First-principles data

| Compound | Space group | System | Theory | Volume [A^3/atom] |
|---|---|---|---|---|
| CuAuIn₂ | P4/mmm, No. 123 | at 10 GPa | MACE-MPA-0 (machine-learned potential) | 17.6 |